crystal	space group	functional	remark	ΔEf [eV atom⁻¹]
PbGe₄S₅	I4/mmm	AM05	doubtful: it includes the strain energy of another functional's geometry	-0.21
Ta₂W₂Ge₃Si₅	Pm	DFT (PBEsol)	-	-0.34
Ga₂In₂As₃Sb	P3m1	DFT (PBEsol)	-	-0.14
CuGe₂SnO₅	P3m1	DFT (PBE)	doubtful: it includes the strain energy of another functional's geometry	-0.92
ZrSSe	P3m1	PBE+rVV10L	doubtful: it includes the strain energy of another functional's geometry	-1.48
ZrTaHfN₃	P3m1	DFT (PBE)	-	-1.47
VTiO₄	I4₁md	DFT (PBEsol)	-	-2.79
Mo₂Ta₂Se₇Te	P3m1	PBE+D3(BJ)	-	-0.68
ZnCaMgO₃	P3m1	DFT (PBE)	-	-2.19
NbSrO₃	Imma	DFT (PBEsol)	-	-2.98
Ga₂In₂P₃As	Cm	DFT (PBEsol)	-	-0.27
SnSSe	P-3m1	r2SCAN+rVV10	doubtful: it includes the strain energy of another functional's geometry	-0.51